First-principles data

formula	space group	method	heat of formation [eV atom⁻¹]
stronalsite (Al₄Na₂O₁₆Si₄Sr)	-	r²SCAN	-3.12
Cs₃O₈Ta	I4̄2m, tetragonal	HSE06	-1.43
Al₁₀MgO₁₆	Cm, monoclinic	r²SCAN	-3.22
CuNb2CS2	P3m1	r²SCAN	-0.85